DFT results

PET-OMAD-S (machine-learned potential) gives Ca3IrAl3Si2 (space group No. 189) a polycrystalline shear modulus in the Voigt-Reuss-Hill approximation of 59.10 GPa, an isotropic Young's modulus in the Voigt–Reuss–Hill (VRH) scheme of 140.9 GPa, a c11 of 134.0 GPa, a c12 of 28.40 GPa, a c13 of 53.69 GPa and a c33 of 156.0 GPa.